MnRhIr3 [Cm] by r²SCAN -> bare plasma frequency ωpl 3.56 eV, RMS Fermi velocity 2.85 ×10⁵ m/s, ρ0 × λ 12.4 ×10⁻¹⁶ Ω m², minimum unscreened plasma frequency 2.41 eV, maximum plasma energy ħω_p 4.61 eV, ρ0λ along the best axis 8.22 ×10⁻¹⁶ Ω m²
Na4CeIn3S8 [R-3m] by r²SCAN -> bare plasma frequency ωpl 0.57 eV, RMS Fermi velocity 1.48 ×10⁵ m/s, ρ0 × λ 426 ×10⁻¹⁶ Ω m², minimum unscreened plasma frequency 0.42 eV, maximum plasma energy ħω_p 0.63 eV, ρ0λ along the best axis 358 ×10⁻¹⁶ Ω m²
Ca3AuSn3Ge2 [P-62m] by r²SCAN -> bare plasma frequency ωpl 4.52 eV, RMS Fermi velocity 7.21 ×10⁵ m/s, ρ0 × λ 18.4 ×10⁻¹⁶ Ω m², minimum unscreened plasma frequency 4.07 eV, maximum plasma energy ħω_p 4.73 eV, ρ0λ along the best axis 17.2 ×10⁻¹⁶ Ω m²
RuRh6Pd [P4/mmm] by r²SCAN -> bare plasma frequency ωpl 7.05 eV, RMS Fermi velocity 4.93 ×10⁵ m/s, ρ0 × λ 5.15 ×10⁻¹⁶ Ω m², minimum unscreened plasma frequency 6.10 eV, maximum plasma energy ħω_p 7.48 eV, ρ0λ along the best axis 4.57 ×10⁻¹⁶ Ω m²
ordered ScHf0.5Ti0.5P2 [P2/m] by r²SCAN -> bare plasma frequency ωpl 4.56 eV, RMS Fermi velocity 5.45 ×10⁵ m/s, ρ0 × λ 13.8 ×10⁻¹⁶ Ω m², minimum unscreened plasma frequency 4.34 eV, maximum plasma energy ħω_p 4.76 eV, ρ0λ along the best axis 13.0 ×10⁻¹⁶ Ω m²
tantalum(II) oxide [Pm-3m] by r²SCAN -> bare plasma frequency ωpl 5.32 eV, RMS Fermi velocity 7.12 ×10⁵ m/s, ρ0 × λ 12.8 ×10⁻¹⁶ Ω m²
BaAuGa [P-6m2] by r²SCAN -> bare plasma frequency ωpl 4.00 eV, RMS Fermi velocity 6.38 ×10⁵ m/s, ρ0 × λ 22.9 ×10⁻¹⁶ Ω m², minimum unscreened plasma frequency 2.03 eV, maximum plasma energy ħω_p 4.68 eV, ρ0λ along the best axis 17.6 ×10⁻¹⁶ Ω m²
La3Cu2Au4 [C2/m] by r²SCAN -> bare plasma frequency ωpl 4.56 eV, RMS Fermi velocity 5.42 ×10⁵ m/s, ρ0 × λ 13.5 ×10⁻¹⁶ Ω m², minimum unscreened plasma frequency 3.86 eV, maximum plasma energy ħω_p 4.92 eV, ρ0λ along the best axis 11.8 ×10⁻¹⁶ Ω m²
Mn5Te8 [C2/m] by r2SCAN+rVV10 -> bare plasma frequency ωpl 3.07 eV, RMS Fermi velocity 5.02 ×10⁵ m/s, ρ0 × λ 28.4 ×10⁻¹⁶ Ω m², minimum unscreened plasma frequency 2.72 eV, maximum plasma energy ħω_p 3.41 eV, ρ0λ along the best axis 23.9 ×10⁻¹⁶ Ω m²
La2Fe [C2/m] by r²SCAN -> bare plasma frequency ωpl 2.54 eV, RMS Fermi velocity 2.77 ×10⁵ m/s, ρ0 × λ 23.0 ×10⁻¹⁶ Ω m², minimum unscreened plasma frequency 1.97 eV, maximum plasma energy ħω_p 3.00 eV, ρ0λ along the best axis 16.9 ×10⁻¹⁶ Ω m²
HfNiPtAl [F-43m] by r²SCAN -> bare plasma frequency ωpl 4.92 eV, RMS Fermi velocity 4.95 ×10⁵ m/s, ρ0 × λ 10.2 ×10⁻¹⁶ Ω m²
ordered PdIn0.75Ga0.25 [P4/mmm] by r²SCAN -> bare plasma frequency ωpl 7.13 eV, RMS Fermi velocity 9.89 ×10⁵ m/s, ρ0 × λ 9.89 ×10⁻¹⁶ Ω m², minimum unscreened plasma frequency 6.48 eV, maximum plasma energy ħω_p 7.43 eV, ρ0λ along the best axis 9.09 ×10⁻¹⁶ Ω m²